Within DFT-PBEsol, the band of the Si-O stretch of OH bonded to Si (mixed with the motion of the slab's own bonds; the higher in wavenumber of 2 such; one mode per cell) at the reacting site after the step O-H* + MoOCl4 → O-MoOCl3* + HCl on α-cristobalite SiO2(101) surface with 4.9 single silanol groups per nm² (1.6 nm² surface cell) (remark: such values missed their lab check in r2SCAN+rVV10; the product may have lower forms) is found to have a harmonic wavenumber of 961 cm⁻¹.
Nickel at an interstitial site neighboring a carbon substitutional in c-elemental silicon (charge 0, Cs symmetry, local vibrational mode: the 2nd highest of 3 found about its light atoms) was studied in RPBE at r2SCAN's lattice (remark: further local modes may be missing), where its harmonic vibrational frequency (64-site supercell, single k-point) equals 591 cm⁻¹.